Calculated properties

Task: estimate the MS-PBEl result for the (100) surface of In4GaP2As3 (C2) (18.7 Å film).
Answer: VBM depth below vacuum 4.56 eV

Q: What does r²SCAN give for MoCsTeO6(11-20) (P312, no. 149) (10.7 Å thick film)?
A: The VBM depth below vacuum is 7.34 eV.

Q: What does r2SCAN+D3(BJ) give for the (11-20) surface of Cd2SnS2Se (P3m1) (7.9 Å film)?
A: The VBM depth below vacuum is 4.63 eV.

Task: estimate the HISS+SOC result for Bi3ScSe6(010) (P21/m, no. 11) (6.0 Å thick film).
Answer: VBM depth below vacuum 5.78 eV

Task: estimate the HSE06+D3(BJ) result for a sheet of HfTiSSe3 (Pm) (3 layers) (remark: doubtful: this k-mesh is coarse for a metal).
Answer: VBM depth below vacuum 5.85 eV

Q: What does r²SCAN give for the (100) surface of stishovite (SiO2) (P42/mnm) (6.3 Å film)?
A: The VBM depth below vacuum is 9.15 eV.
When SiO2 (amorphous) is measured, the ionisation energy is 9.4 eV.

Task: estimate the HISS+SOC result for Zn2NBr(100) (Pna21, no. 33) (6.2 Å thick film).
Answer: VBM depth below vacuum 6.68 eV

Q: What does HSE06 give for HgMgS2(010) (Cm, no. 8) (9.4 Å thick film) (remark: doubtful: the cell's symmetry or starting geometry may have kept it from a lower structure)?
A: The VBM depth below vacuum is 6.33 eV.

Q: What does HSE06 give for MgCaSb(100) (I4/mmm, no. 139) (8.8 Å thick film)?
A: The VBM depth below vacuum is 3.70 eV.

Q: What does r2SCAN+D3(BJ)-ATM give for Ga3InPAs3(010) (P1, no. 1) (6.0 Å thick film)?
A: The VBM depth below vacuum is 5.27 eV.

Q: What does HSE06 give for the (110) surface of Ag2SnTe3 (Cmc21) (20.2 Å film)?
A: The VBM depth below vacuum is 5.38 eV.

Q: What does AM05 give for the (10-10) surface of MgZnSSe (P63mc) (6.9 Å film)?
A: The VBM depth below vacuum is 5.94 eV.

Task: estimate the GGA-PBEsol result for Tl2PdF6(110) (Fm-3m, no. 225) (6.0 Å thick film).
Answer: VBM depth below vacuum 7.25 eV

Task: estimate the HISS result for MoV2O6(101) (P42/mnm, no. 136) (8.1 Å thick film).
Answer: VBM depth below vacuum 5.76 eV

Q: What does GGA-PBEsol give for Al2B2P3As(11-20) (P3m1, no. 156) (3.5 Å thick film)?
A: The VBM depth below vacuum is 5.42 eV.

Q: What does HSE12 give for a neutral v_Se center (site 1 of 2) in a sheet of NbSe2I2 (simulation box of 30 atoms) (remark: doubtful)?
A: The VBM depth below vacuum is 6.06 eV.

Task: estimate the MVS result for a 2D sheet of cobalt trichloride (CoCl3) (R-3, no. 148) (thickness 1 layer).
Answer: VBM depth below vacuum 7.31 eV

Q: What does rVV10 give for a 2D sheet of In2Bi2Sb2Te9 (Cm, no. 8) (2-layer slab) (remark: doubtful)?
A: The VBM depth below vacuum is 5.25 eV.

Task: estimate the HSE06 result for the (11-20) surface of HfZr2SiC4 (P3m1) (5.2 Å film).
Answer: VBM depth below vacuum 3.30 eV

Task: estimate the HSE06@PBE result for a 2D sheet of MoWSSe3 (P21/m, no. 11) (thickness 1 layer) (remark: doubtful).
Answer: VBM depth below vacuum 5.63 eV

Task: estimate the HSEsol result for a slab model of the (100) surface of MgRb2HF3 (t_film ≈ 10 Å, surface ∥ parent {100}_tet).
Answer: VBM depth below vacuum 5.36 eV

Task: estimate the GGA-PBEsol result for Hg3SnS4(100) (I-42m, no. 121) (6.0 Å thick film).
Answer: VBM depth below vacuum 5.80 eV

Task: estimate the r2SCAN+D3(BJ) result for a sheet of SiS (Cmc21) (4 layers) (remark: doubtful: the cells may differ in a second way, such as a distortion that only some of them made, so their differences needn't come from the stated change).
Answer: VBM depth below vacuum 5.05 eV

Task: estimate the HSE06 result for LaCsSTe(11-20) (R3m, no. 160) (6.7 Å thick film).
Answer: VBM depth below vacuum 4.28 eV